First-principles data

Q: What does rev-vdW-DF2 give for an ordered monolayer of the carboxylic acid C13H10O2 (R-COOH → RCOO* + ½ H2, R = biphenyl-4-yl) on bare (110)-oriented tungsten surface (Γ = 4.72 molecules nm⁻², 2/cell) (remark: this kind of calculation missed its lab check; such changes were mostly too negative)?
A: The change in work function on coating is -2.16 eV.

Task: estimate the optB88-vdW on rev-vdW-DF2 geometries result for an ordered monolayer of the carboxylic acid C12H24O3 (R-COOH → RCOO* + ½ H2, R = 11-hydroxyundecyl) on bare (0001)-oriented ruthenium surface (Γ = 4.54 molecules nm⁻², 2/cell) (remark: this kind of calculation missed its lab check; such changes were mostly too negative; noisy by about 0.05 eV).
Answer: change in work function on coating -1.82 eV

Q: What does r2SCAN+rVV10 on rev-vdW-DF2 geometries give for an ordered monolayer of the carboxylic acid C3H6O2 (R-COOH → RCOO* + ½ H2, R = ethyl) on clean TiN(100) (Γ = 4.48 molecules nm⁻², 2/cell) (remark: this kind of calculation missed its lab check; such changes were mostly too negative)?
A: The change in work function on coating is 0.22 eV.

Q: What does r2SCAN+rVV10 on rev-vdW-DF2 geometries give for an ordered monolayer of the phosphonic acid C12H27O3P (R-PO(OH)2 → RPO3H* + H*, R = dodecyl, H* on a surface anion) on bare anatase TiO2(101) (3.45 molecules per nm², 2 per cell) (remark: this kind of calculation missed its lab check; such changes were mostly too negative)?
A: The change in work function on coating (the step in the vacuum level, with no band bending) is -1.30 eV.